Simulation summary

Formula & System & Method & Remark & Mean reaction energy (from zero up to this coverage) [eV] \\
\hline
O-covered 4H-SiC(11-20) (bare starting surface, 0.9 O nm⁻²) & reaction O(g) → O(surface), simulation cell with a 1.07 nm² cross-section parallel to the surface & r²SCAN+rVV10 & this method missed its lab check on metals; a rebuilt layer, which a real surface needn't reach; this coverage is unstable against its neighbours, or a lower structure was missed & -5.70 \\
initially bare Pd(111), after adsorbing 7.6 Cl per nm² & reaction HCl(g) → Cl(surface) + 1/2 H2(g), 0.79 nm² cell & r²SCAN+rVV10 & this method missed its lab check; its electronic state is in doubt; r2SCAN+rVV10's magnetism here may be an artefact & -0.74 \\